Calculated properties

Q: What does SevenNet-l3i5 (machine-learned potential) give for CaHgPH [P6_3mc]?
A: The bulk modulus B0 is 61 GPa.

Task: estimate the SG4 result for CaYPTe [R3m].
Answer: bulk modulus B0 60 GPa

Q: What does optB88-vdW give for KB2BiO6 [R-3]?
A: The bulk modulus B0 is 55 GPa.

Task: estimate the DFT (PBEsol) result for LaYBi2 [P4/mmm].
Answer: bulk modulus B0 55 GPa

Q: What does MACE-MPA-0 (machine-learned potential) give for PbAl2ZrO6 [P4/mmm]?
A: The bulk modulus B0 is 171 GPa.

Task: estimate the DFT (PBEsol) result for intermetallic RuNi3 [Pm-3m] (keeping the RuPd3 lattice).
Answer: bulk modulus B0 56 GPa

Task: estimate the PET-MAD-S 1.6 (machine-learned potential) result for HgMg3S3Te [R3m].
Answer: bulk modulus B0 51 GPa

Q: What does SevenNet-0 (machine-learned potential) give for LiBa2AgP2 [P-6m2]?
A: The bulk modulus B0 is 48 GPa.

Task: estimate the MACE-MPA-0 (machine-learned potential) result for Cu2CdSiSe3Te [Cm].
Answer: bulk modulus B0 53 GPa

Q: What does SevenNet-0+D3(BJ) (machine-learned potential) give for Ba5N4 [Cmce] (remark: doubtful: it relaxed to a cell whose proportions differ from the given one's by over 8%)?
A: The bulk modulus B0 is 30 GPa.

Q: What does DFT (PBEsol) give for intermetallic Fe2Pd3Ni3 [Pmmm]?
A: The bulk modulus B0 is 209 GPa.

Q: What does DFT-LDA give for hcp aluminum?
A: The bulk modulus B0 is 80 GPa.
In experiments on Al (Fm-3m), the bulk modulus is 72 GPa (298 K).

Q: What does PET-MAD-S 1.6+D3(BJ) (machine-learned potential) give for C14H4Cl6N4 [P-1]?
A: The bulk modulus B0 is 11 GPa.

Q: What does SevenNet-0 (machine-learned potential) give for intermetallic Cr3Ru7 [C2/m]?
A: The bulk modulus B0 is 245 GPa.

Task: estimate the DFT (PBEsol) result for intermetallic Mg2TiAl [P4/mmm].
Answer: bulk modulus B0 73 GPa

Task: estimate the EAM (force field) result for intermetallic Ni3Cu4 [R3m].
Answer: bulk modulus B0 140 GPa

Q: What does DFT (PBEsol) give for ZnIrF6 [P-31c]?
A: The bulk modulus B0 is 43 GPa.

Task: estimate the PET-OMAD-S (machine-learned potential) result for calcium copper indium sulfide (CaCu2In2S5) [P1].
Answer: bulk modulus B0 61 GPa

Task: estimate the PET-OMat-S (machine-learned potential) result for Co5Ni3 [Cmmm].
Answer: bulk modulus B0 183 GPa

Q: What does DFT (PBEsol) give for aluminum gallium tungsten oxide (AlGaWO6) [P-31c]?
A: The bulk modulus B0 is 208 GPa.

Task: estimate the PET-OMat-S (machine-learned potential) result for intermetallic Fe3Pd [Immm].
Answer: bulk modulus B0 160 GPa

Q: What does PET-OMAD-S (machine-learned potential) give for yttrium nickel oxide (Y2Ni2O7) [Fd-3m]?
A: The bulk modulus B0 is 201 GPa.

Q: What does SevenNet-0 (machine-learned potential) give for cadmium rhodium chloride (CdRhCl6) [R-3]?
A: The bulk modulus B0 is 23 GPa.

Q: What does PET-MAD-S 1.6 (machine-learned potential) give for InB3N2P2 [Pm]?
A: The bulk modulus B0 is 40 GPa.